Simulation summary

Crystal	Symmetry	Case	Functional	Result
Hf₁₂TiAl₃ intermetallic	P4/mmm	neutral Ar interstitial defect, 32-atom cell	TM	density of states within about 0.4 eV of the Fermi energy 0.950 states/eV per atom
CoPdNi₂Te₆ (cobalt palladium nickel telluride)	R3	substitutional Cu impurity at the Ni site (next to 1 Pd and 6 Te), 1 in 6	vdW-DF2	density of states within about 0.4 eV of the Fermi energy 0.621 states/eV per atom
ordered Sr₀.₅Ca₀.₅NbO₃	I-42m	substitutional Bi impurity at the Ca site, 1 in 4	AM05	density of states within about 0.4 eV of the Fermi energy 0.334 states/eV per atom
NbSn₃S₇Se	P3m1	substitutional Sb impurity at the Se site, 1 in 4	HSE06+D3(BJ)	density of states within about 0.4 eV of the Fermi energy 0.136 states/eV per atom
Sr5As3	P63/mcm	-	r2SCAN+SOC	density of states within about 0.4 eV of the Fermi energy 0.247 states/eV per atom
PtNi₃Ge₂ (platinum nickel germanide)	P4mm	-	r2SCAN	density of states within about 0.4 eV of the Fermi energy 0.270 states/eV per atom
ordered W₀.₅Mo₀.₅Ni	P4/mmm	substitutional Zr impurity at the W site, 1 in 8	HSE06	density of states within about 0.4 eV of the Fermi energy 0.627 states/eV per atom
NbNi₂Al₅ intermetallic	C2/m	-	r2SCAN	density of states within about 0.4 eV of the Fermi energy 0.298 states/eV per atom
CoPt3	Pm-3m	Hf substituting for Pt, 1 in 24	PBEsol	density of states within about 0.4 eV of the Fermi energy 1.255 states/eV per atom; spin polarisation near the Fermi level -47.49 %; maximum atom-resolved spin moment 1.863 μB
YZnGe (yttrium zinc germanide)	P6₃/mmc	-	BEEF-vdW	density of states within about 0.4 eV of the Fermi energy 0.251 states/eV per atom
CrMnRh₆ intermetallic	P4/mmm	substitutional W impurity at the Cr site, 1 in 4	optB86b-vdW	density of states within about 0.4 eV of the Fermi energy 0.976 states/eV per atom; spin polarisation near the Fermi level 30.43 %; net magnetic moment of the simulation cell (spin only) 13.77 μB; maximum atom-resolved spin moment 2.984 μB
CaMg₄Rh intermetallic	Pmma	substitutional Cd impurity at the Mg site (6-fold site), 1 in 16	rVV10	density of states within about 0.4 eV of the Fermi energy 0.533 states/eV per atom